Computed values

crystal  symmetry  system  method  remark  result
BrF₂I₃Li₂  I4mm  -  PBEsol  -  lowest optical phonon at the zone centre (negative if imaginary) -260.1 cm⁻¹
Cu₇Pd₂Sn₃  Imm2  -  r2SCAN  doubtful  lattice constant b 11.66 Å
MgO₁₆P₄Sn₂Zn  C2/m  (001) in-plane biaxial strain of +1.5%  HSE06  -  calculated smallest direct gap 4.822 eV
FeGe₂Nb  Pmmn  parallel spin alignment  PBEsol  -  volume 14.9 Å³/atom